Calculated properties

When Ge2S3F2 (space group Pnma) is calculated with r2SCAN+rVV10, the heat of formation is -1.2 eV/atom.